Computed values

SCAN+rVV10 run on Ba3Ag3Cd2GaGe6 [F222, No. 22] finished: average DOS within approximately ±0.4 eV of the Fermi level = 0.270 states/eV per atom
DFT (r2SCAN) run on Zr5S4 [I4/m, No. 87], at 5 GPa finished: ΔV/V0 = -4.746 %